Calculated properties

| Crystal | Functional | Remark | BDE at 0 K [eV] |
|---|---|---|---|
| B(PH3) → B + PH3 (gas phase) | r2SCAN-D4//ωB97X-D3(BJ) | not checked against measurements; a ground state's spin is unsure | 0.75 |